compound; space group; system; functional; result
ordered ZnSe0.2Te0.8; Imm2; +1.5% (001) biaxial strain; PBE; computed minimum direct band gap 1.006 eV
ordered In0.5Ga0.5P; P3m1; +4.5% (0001) biaxial strain; PET-OMat-S+D3(BJ) (machine-learned potential); "strain energy 40.59 meV atom⁻¹; mean in-plane stress (negative in compression) 5.857 GPa"